Simulation summary

r2SCAN gives V_O with 2 added H near the a-HfO2/a-SiO2 interface (1.2 Å into the amorphous HfO2 from interface 1) (remark: one site in one model; not checked against measurements) an energy gained by binding 2 separate interstitial H atoms from 3.8 Å into a-HfO2 (positive if bound), EF at the bottom of the a-HfO2 conduction band of -0.60 eV.